a-InGaZnO4 at a low density of 5.24 g/cm³, O atom (bonded to 2 In and 1 Ga; 3.35 Å from the defect) at an O vacancy holding one H (charge -1; as H on metal; the missing O was bonded to 1 In, 2 Ga and 1 Zn; nearest metals Zn at 1.6 Å, In at 2.0 Å, Ga at 2.3 Å, In at 3.2 Å and Ga at 3.4 Å); r2SCAN (remark: such values missed their lab check; a learned potential made the glass; it may ionize in a larger cell; metals trap two of the electrons, and in HSE06 such forms are almost never as stable as charge +1); ¹⁷O quadrupole coupling C_Q (eQV_zz/h): 6.15 MHz; η (EFG): 0.42